| compound | system | theory | remark | average Ga 2p chemical shift at 6 gallium sites from the mean gallium binding energy in the defect-free film [eV] | lowest Ga 2p binding energy shift among 6 Ga sites with respect to the Ga average in the defect-free film [eV] | maximum ΔE_B(Ga 2p) over 6 Ga-occupied sites, referenced to the mean for Ga in the defect-free film [eV] |
|---|---|---|---|---|---|---|
| low-density non-crystalline InGaZnO4 (mass density 5.24 g/cm³) | nearest metal to an H on metal at an O vacancy holding two H (charge +2) | LAK ΔSCF on r2SCAN geometries | not checked against measurements; a learned potential made the glass; without the cell's charged background, about 0.2 eV higher per unit of positive charge; some sites include a lasting rearrangement of the glass | 0.33 | 0.15 | 0.48 |